Within PBEsol, rhombohedral Y<sub>2</sub>CS (R3m) is found to have a calculated smallest direct gap of 0.232 eV.

monoclinic GaInSc<sub>2</sub>N<sub>4</sub> (Cm) was studied in evGW0@PBEsol, where its calculated smallest direct gap equals 2.473 eV.

rhombohedral B<sub>2</sub>PSb (R3m) was studied in GW (G0W0@HSE06), where its calculated smallest direct gap equals 1.909 eV.

rhombohedral ordered Ga<sub>0.5</sub>Al<sub>0.5</sub>N (R-3m) (uniaxial [11-20] strain of +1.6%) was studied in GLLB-SC, where its calculated smallest direct gap equals 4.523 eV.

rhombohedral AgCa<sub>2</sub>LiBr<sub>6</sub> (R3) (uniaxial [1-100] strain of +1.5%) was studied in PBEsol, where its calculated smallest direct gap equals 3.149 eV.

trigonal magnesium orthotitanate (Mg<sub>2</sub>TiO<sub>4</sub>) (P-3m1) (under +4.5% shear between [1-100] and [0001]) was studied in r2SCAN, where its calculated smallest direct gap equals 4.933 eV.

NaLiTeO4 (I-4) (+2.4% uniaxial strain along [110], other dimensions held) was studied in GW (G0W0@HSE06), where its calculated smallest direct gap equals 7.093 eV.

monoclinic CaN<sub>2</sub>Cl<sub>2</sub> (C2/m) (biaxially strained by +0.8% in the (001) plane) was studied in GW (G0W0@PBEsol), where its calculated smallest direct gap equals 9.543 eV.

rhombohedral Zn<sub>5</sub>S<sub>3</sub>SeTe (R3m) (biaxially strained by +1.5% in the (10-10) plane) was studied in HSE12s, where its calculated smallest direct gap equals 1.010 eV, its energy relative to the unstrained cell equals 3.749 meV/atom and its mean in-plane stress, positive in tension equals 1.770 GPa.

monoclinic Sr<sub>2</sub>H<sub>4</sub>SeS<sub>3</sub> (Cm) (-3% axial strain along [001] at fixed cross-section) was studied in HSE06+D3(BJ), where its calculated smallest direct gap equals 4.370 eV, its energy relative to the unstrained cell equals 2.351 meV/atom and its uniaxial stress, positive in tension equals -1.185 GPa.

K2NaLiTe2 (P-4m2) was studied in DSH, where its calculated smallest direct gap equals 3.852 eV.

tetragonal CuRbS (I4/mmm) (starting from the I-4m2 structure) was studied in r2SCAN, where its calculated smallest direct gap equals 2.026 eV.